Task: estimate the RPBE//rev-vdW-DF2 result for CHC(O)CHC(C)O(ads) → CC(O)CHC(C)O(ads) + H(ads) on the Mo(111) surface.
Answer: activation barrier from the adsorbed reactant 1.05 eV

Q: What does rev-vdW-DF2 give for the reaction Ru(CO)* → Ru* + CO* on Ru(10-15) (remark: this method missed its lab check; an earlier saddle may be higher)?
A: The activation barrier from the adsorbed reactant is 0.19 eV.

Task: estimate the optB88-vdW//rev-vdW-DF2 result for the reaction MeCpH* → (MeCp)* + H* on Al/Sc-terminated Al3Sc(111) (MeCpH: 1-methylcyclopentadiene) (remark: the same calculation in rev-vdW-DF2 missed its lab check).
Answer: activation barrier from the adsorbed reactant 0.34 eV and energy of the transition state relative to the gas-phase reactant -0.90 eV

Q: What does r2SCAN+rVV10//rev-vdW-DF2 give for the reaction MoO(NH3)Cl4* → MoOCl4* + NH3* on Mo/N-terminated β-Mo2N(001) (remark: the same calculation in rev-vdW-DF2 missed its lab check; only an estimate, as no saddle converged; further bonds break past the saddle)?
A: The activation barrier from the adsorbed reactant is 0.44 eV.

Task: estimate the rev-vdW-DF2 result for the breakup of adsorbed SiOC(CF₃)(CHC(CF₃)(O)) into surface-bound hfac and one Si adatom on the rhodium (211) surface (hfac: hexafluoroacetylacetonate) (remark: this method missed its lab check; the barrier may be too low, as DFT didn't follow the whole path).
Answer: activation barrier from the adsorbed reactant 1.13 eV

Task: estimate the RPBE//rev-vdW-DF2 result for the reaction Al(C2H5)Cl2* → Al(C2H5)Cl* + Cl* on Al-terminated θ-CuAl2(001).
Answer: activation barrier from the adsorbed reactant 0.21 eV and energy of the transition state relative to the gas-phase reactant -0.64 eV

Task: estimate the r2SCAN+rVV10//rev-vdW-DF2 result for the splitting of surface-bound CH₂ into surface-bound CH and one hydrogen adatom on the molybdenum/silicon-terminated (110) face of tetragonal MoSi₂ (remark: the same calculation in rev-vdW-DF2 missed its lab check).
Answer: activation barrier from the adsorbed reactant 0.20 eV

Task: estimate the rev-vdW-DF2 result for the reaction CH3CH(CH2)NCH* → CH3CH(CH)NCH* + H* on Al/Co-terminated CoAl(110) (remark: this method missed its lab check).
Answer: activation barrier from the adsorbed reactant 0.60 eV

Q: What does rev-vdW-DF2 give for the reaction chain-C6* → CCCC* + C2* on Ru/Si-terminated CsCl-type RuSi(110) (chain-C6: a chain of bare carbon atoms) (remark: this method missed its lab check; the surface itself rearranges; a much lower path may exist)?
A: The activation barrier from the adsorbed reactant is 1.93 eV.

Q: What does optB88-vdW//rev-vdW-DF2 give for the reaction AlH(CH3)2I* → Al(CH3)2I* + H* on Al-terminated Al3Ti(110) (remark: the same calculation in rev-vdW-DF2 missed its lab check; a bond is so stretched that an adsorbate may be little more than its pieces)?
A: The activation barrier from the adsorbed reactant is 0.20 eV.

Task: estimate the rev-vdW-DF2 result for cyclo[C(CH₂)CHCHCHCH]* + * → cyclo[C(CH)CHCHCHCH]* + H* over Ir(111) (remark: this method missed its lab check).
Answer: activation barrier from the adsorbed reactant 1.10 eV and energy of the transition state relative to the gas-phase reactant -2.64 eV

Task: estimate the RPBE//rev-vdW-DF2 result for the reaction CH3CH(CH3)NC(CH2)NCH(CH3)CH3* → CH3CH(CH3)NCCH2* + CH3CH(CH3)N* on Si-terminated NiSi2(111).
Answer: activation barrier from the adsorbed reactant 0.77 eV

Q: What does optB88-vdW//rev-vdW-DF2 give for the reaction Ti(C6H6)* → Ti(cyclo[CCHCHCHCHCH])* + H* on Si-terminated C49-TiSi2(021) (axes a < c < b) (remark: the same calculation in rev-vdW-DF2 missed its lab check)?
A: The activation barrier from the adsorbed reactant is 2.09 eV.

Task: estimate the r2SCAN+rVV10//rev-vdW-DF2 result for breakdown of Al(CH₃)₂Cl₂ already adsorbed on Al/Ni-terminated NiAl(110) into Al(CH₃)Cl₂* and CH₃* (remark: the same calculation in rev-vdW-DF2 missed its lab check; an earlier saddle may be higher; only an estimate, as no saddle converged).
Answer: activation barrier from the adsorbed reactant 0.79 eV

Task: estimate the rev-vdW-DF2 result for breakdown of RhH(PF₃) already adsorbed on Al/Rh-terminated RhAl(110) into RhH* and PF₃* (remark: this method missed its lab check; the barrier may be too low, as DFT didn't follow the whole path; an earlier saddle may be higher).
Answer: activation barrier from the adsorbed reactant 0.96 eV

Task: estimate the r2SCAN+rVV10//rev-vdW-DF2 result for splitting of chemisorbed AlF₂ into adsorbed AlF and a fluorine adatom on Al-terminated RuAl(100) (remark: the same calculation in rev-vdW-DF2 missed its lab check).
Answer: activation barrier from the adsorbed reactant 0.80 eV

Task: estimate the rev-vdW-DF2 result for the dissociation AlH₂(Me-amd)* → AlH₂* + Me-amd* on the Ni(111) surface (Me-amd: N,N'-dimethylacetamidinate) (remark: this method missed its lab check; a reactant or product has no intact minimum; further bonds break past the saddle).
Answer: activation barrier from the adsorbed reactant 0.84 eV and energy of the transition state relative to the gas-phase reactant -1.28 eV

Task: estimate the RPBE//rev-vdW-DF2 result for AlH₂(N(CH₃)₂)* decomposition to AlH₂* and N(CH₃)₂* over W(110).
Answer: activation barrier from the adsorbed reactant 0.44 eV and energy of the transition state relative to the gas-phase reactant -1.82 eV

Q: What does r2SCAN+rVV10//rev-vdW-DF2 give for the reaction CH2NHC* → CH2NC* + H* on Si-terminated CoSi2(111) (remark: the same calculation in rev-vdW-DF2 missed its lab check)?
A: The activation barrier from the adsorbed reactant is 1.46 eV.

Q: What does optB88-vdW//rev-vdW-DF2 give for the reaction SiBr* → Br* + Si* on Si-terminated HfSi(210) (axes b < c < a) (remark: the same calculation in rev-vdW-DF2 missed its lab check)?
A: The activation barrier from the adsorbed reactant is 0.12 eV.

Task: estimate the r2SCAN+rVV10//rev-vdW-DF2 result for the elementary step SiHCH₂CHCH₂* → SiCH₂CHCH₂* + H* on the Si-terminated (011) surface of MnP-type RhSi (axes b < a < c) (remark: the same calculation in rev-vdW-DF2 missed its lab check; the saddle has no imaginary mode on a rigid slab).
Answer: activation barrier from the adsorbed reactant 0.49 eV

Q: What does r2SCAN+rVV10//rev-vdW-DF2 give for CH₃CH* ⟶ CH₃C* + H* at the Ni-terminated (100) facet of δ-phase Ni₂Si (lattice constants b < a < c) (remark: the same calculation in rev-vdW-DF2 missed its lab check)?
A: The activation barrier from the adsorbed reactant is 0.73 eV.

Task: estimate the r2SCAN+rVV10//rev-vdW-DF2 result for the decomposition of adsorbed Al(N(CH₃)₂)(Me-amd) to adsorbed Al(Me-amd) and adsorbed N(CH₃)₂ on the Al/Ir-terminated (110) surface of IrAl (Me-amd: N,N'-dimethylacetamidinate) (remark: the same calculation in rev-vdW-DF2 missed its lab check).
Answer: activation barrier from the adsorbed reactant 1.08 eV

Task: estimate the r2SCAN+rVV10//rev-vdW-DF2 result for the surface reaction Co(CH₃C(O)CHC(CH₂)O)_ads → Co_ads + CH₃C(O)CHC(CH₂)O_ads on Co/Si-terminated CoSi(100) (remark: the same calculation in rev-vdW-DF2 missed its lab check; the energy of spin polarization is rev-vdW-DF2's; may be too high, as its change with spin is borrowed; DFT didn't follow the whole path; the slab's lower magnetic state isn't used).
Answer: activation barrier from the adsorbed reactant 1.44 eV